Simulation summary

formula, symmetry, case, functional, result
tetragonal Cu4 P1 S4 Si1, I-4, -, r2SCAN, volume 17.4 A^3/atom
perfluoromethane phase II, -, (11-2)-oriented surface, r2SCAN+rVV10, surface energy 0.10 J m-2
tetragonal LiInPb2 intermetallic, P4/mmm, (212)-oriented surface, r2SCAN, surface energy 0.39 J m-2
orthorhombic cadmium aluminum oxide, Pnma, -, r2SCAN, magnetic moment per atom 0.00 μB per atom
Hg2CdZnS4, I-42m, "temperature: 600, bands: hse06, carriers: holes, doping: 19", strained cells' stresses (r2SCAN+rVV10), longitudinal modulus used as AMSET input 90 GPa
Pt2AuIn3Sn3, P3m1, -, r2SCAN+rVV10, magnetic moment per atom 0.00 μB per atom
triclinic C1 I6 La3, P-1, -, HSE06, calculated E_gap 1.23 eV
tetragonal magnesium nickel oxide MgNi2O4, I4_1/amd, -, r2SCAN+U, calculated minimum vertical gap between the valence and conduction bands 0.65 eV
hexagonal As2 Hf3 Ru3 Si1, P-62m, -, r2SCAN, magnetic moment per atom 0.00 μB per atom
cubic WIrGa intermetallic, F-43m, (331)-oriented surface, r2SCAN, surface energy 2.46 J m-2
trigonal Al1 Ge2 Te1, P-3m1, -, r2SCAN+rVV10, bulk modulus B0 37 GPa
orthorhombic Ba1 O24 Sn3 Sr4 Ti8, Pmm2, -, "SCAN, at 0 K, by one route", Psp 112.5 μC/cm²
tetragonal copper magnesium oxide CuMg4O5, I4/m, -, r2SCAN+U+rVV10, enthalpy of formation -2.56 eV/atom
rhombohedral Al1 C2 N1 Si2, R3m, temperature: 300, Boltzmann equation in r2SCAN, BTE-calculated mean phonon thermal conductivity κph at room temperature using the r²SCAN functional 283.04 W m⁻¹ K⁻¹; lowest directional κL at room temperature (r2SCAN) 213 W m⁻¹ K⁻¹; max-to-min anisotropy ratio of the phonon thermal conductivity at room temperature from r²SCAN BTE calculations 1.49; r2SCAN BTE mode-averaged phonon linewidth normalized by frequency at room temperature 0.16 %; fraction of the phonon thermal conductivity carried by interband tunneling at room temperature (r2SCAN BTE) 0.04 %
Mg4Ni6Ge2AsO16, R3m, "double counting: following, bands: r2scan, kelvin: 600, wavelength: 5000", r2SCAN+DMFT at 600 K with no U on the anions, "energy gap of the paramagnetic phase in the DMFT optical-response calculation 0.0 eV; DMFT reflectance at 5000 nm 89 %; DMFT absorption coefficient at 5000 nm 19.0 per μm; ratio of DMFT to DFT optical spectral weight up to 0.5 eV 59 %; α_sol (flat metal surface, DMFT) 85 %; daylight transmittance of a 10 nm film of the metal from dynamical mean-field theory 95 %"
orthorhombic As1 Cs1 Se4 Sr1, P2_12_12_1, temperature: 300, r2SCAN+rVV10, "maximum directional lattice thermal conductivity at room temperature from the Boltzmann transport equation with r2SCAN 0.51 W m⁻¹ K⁻¹; Tr(κL)/3 of the isotopically pure material at room temperature (BTE, r2SCAN functional) 0.38 W m⁻¹ K⁻¹; Γ_4ph/Γ_total of heat-carrying phonons at room temperature (r2SCAN, BTE) 14.9 %; phonon mean free path at which the normalized cumulative κL reaches 0.5 (BTE with r2SCAN, T = 300 K) 8.9 nm; κ_lat along the a axis at room temperature from the phonon Boltzmann equation in r2SCAN 0.25 W m⁻¹ K⁻¹; b-axis κl at room temperature obtained by solving the BTE with the r²SCAN functional 0.51 W m⁻¹ K⁻¹"